Simulation summary

Formula & Space group & Theory & Remark & ΔHf [eV/atom] \\
\hline
TcAgF6 & R-3 & SCAN+rVV10 & doubtful: it includes the strain energy of another functional's geometry & -1.94 \\
Rb₂NaTa₃O₉ & No. 164 & MACE-MPA-0 (machine-learned potential) & - & -2.74 \\
SnPbSeTe & No. 129 & LDA & doubtful: it includes the strain energy of another functional's geometry & -0.43 \\
VNi & No. 123 & rSCAN & doubtful: it includes the strain energy of another functional's geometry & -0.18 \\